Computed values

compound & symmetry & case & method & remark & result \\
\hline
zinc-blende GaAs & F-43m & Si on As's site & a hydrogen-like model (on r2SCAN's band mass) & a hydrogen-like estimate & acceptor level above the VBM 0.03 eV; deepest defect energy level (above the VBM or below the CBM, whichever is closer) 0.03 eV \\
orthorhombic ZnGeN2 & Pna21 & - & r²SCAN & - & ε_elec from r2SCAN 5.50 \\